## SrRu4Ge6 [I-42m]
r2SCAN results
states at the Fermi level per eV per atom of its element (Sr 4d): 0.18
states at the Fermi level per eV per atom of its element (Ru 4d): 0.47
states at the Fermi level per eV per atom of its element (Ge 4s): 0.014
states at the Fermi level per eV per atom of its element (Ge 4p): 0.16

## C8H8BrNO2 [P2_1, #4]
r2SCAN+rVV10 results
gap slope with pressure: -16.9 meV/GPa
calculated gap slope with log volume: 0.20 eV
calculated least direct gap slope with log volume: 0.55 eV
hydrostatic bulk modulus: 11.7 GPa

## PdK2As2Se6 [P-3, #147]
r2SCAN+rVV10 results
mean electron mass: 1.10 electron masses

## Pt6B [Fddd]
r2SCAN results
mean interband ε2 from 800 to 2500 nm: 44

## AcTl2LiCl6 [P2_1/c, #14]
r2SCAN+rVV10 results
energy of formation: -2.02 eV per atom

## Cu2RhMgSc4 [R-3m, #166]
r2SCAN results
interband ε2 (0.5 eV): 70
interband ε2 (0.75 eV): 41
interband ε2 (1 eV): 18
interband ε2 (1.25 eV): 16
interband ε2 (1.5 eV): 14
interband ε2 (2 eV): 13

## CH3NH3C4H5O6 [P1]
r2SCAN+rVV10 results
mean Bader charge (C): 0.97 e
mean Bader charge (H): 0.34 e
mean Bader charge (O): -1.24 e
mean Bader charge (N): -1.16 e

## Au3PdCa3 [C2/m, #12]
r2SCAN results
resistivity times mean free path along worst axis: 31.7 ×10⁻¹⁶ Ω m²